DFT results

When Sb substituting for Si (site 3 of 3) in Fe4TiSi3 (P4/mmm) (1 in 12) is calculated with r2SCAN, the energy of substitution is 3.73 eV.
We ran HSE06 on Br on a lattice site in cubic Se (Pm3̄m) (1/32 substitution) and found that its energy of substitution is 0.34 eV.
We ran MS0 on S at the Se position (site 2 of 3) in monoclinic Ta₂PdSe₆ (C2/m) (1/18 substitution) (remark: doubtful: it includes the strain energy of another functional's geometry) and found that its energy of substitution is -0.28 eV.
We ran rev-vdW-DF2 on As substituting for S (site 2 of 6) in W2S3Te (P3m1) (1 in 18) and found that its energy of substitution is 1.78 eV.